DFT results

PBEsol gives β-Mg24Y5 a density of 2.44 g/cm³, an energy above competing phases of 7 meV/atom and a states at Fermi level of 0.70 per eV per atom.
RPBE gives CrNi4 (I4/m) (compare: elements) a band gap in RPBE of 0.00 eV.
r2SCAN gives Na2H5B (R3m, no. 160) a volume of 10.7 Å³/atom.
PBEsol+DMFT at 600 K with J = 0.1 eV predicts that pyrochlore V2Er2O7 (j: 0.1, double counting: following, bands: pbesol, kelvin: 600) (remark: 4f levels left out) has a magnetic ions' share of the states at the poorer edge of the gap by DMFT, taken as 0 if there is no gap or a wide band sets it of 85 %.
r2SCAN gives NbB3 (C2/c, no. 15) a volume of 8.7 Å³/atom.
r2SCAN predicts that the (100) surface of Ru5Zr2Si3 (Cmc2_1, no. 36) has a work function of 4.39 eV.
r2SCAN+U gives Gd2Ni2O5 (P4/mmm) a bulk modulus of 149 GPa.
r2SCAN predicts that In9Rh4Y11 (Cmmm, no. 65) (remark: metallic, and in good metals electrons carry most of the heat) has a Debye mean of the sound speeds of 2.58 km/s, a highest sound speed in any direction of 4.36 km/s, a lowest sound speed in any direction of 1.99 km/s, an acoustic impedance of a polycrystal of 29.0 MRayl and a least lattice thermal conductivity at 300 K by Cahill's model of 0.56 W/(m K).
r2SCAN+U predicts that CoLiAsO4 (Pnma, no. 62) has a largest atomic moment of 2.61 μB, a magnetisation of 0.00 T and a lead of parallel spins over the best other order of -13 meV per magnetic atom.
r2SCAN+U predicts that NiLa2O4 (Cmce, no. 64) has a shear modulus of 70.3 GPa and a Young's modulus of 181 GPa.
PBEsol predicts that the (210) surface of Cr3Ge (Pm-3n, no. 223) (spin polarization neglected) has a work function of 4.53 eV.
r2SCAN+DMFT at 600 K, paramagnetic predicts that RuMgO4 (Cmcm, no. 63) (double counting: following, bands: r2scan, kelvin: 600) has a paramagnet's largest lasting local moment along one axis by DMFT of 1.23 μB and a largest instantaneous local moment along one axis by DMFT of 1.92 μB.